HSE06 predicts that BaCuF4 in Cmc2_1 has a calculated energy gap of 4.4 eV.
r²SCAN predicts that KCrTe in P4/nmm has a calculated energy gap of 0.4 eV.
r2SCAN+rVV10 predicts that SiH3Br in P2_1/c has a calculated energy gap of 5.2 eV.
r2SCAN+rVV10 predicts that Cs2PtI2Cl4 in I4/mmm has a calculated energy gap of 0.9 eV.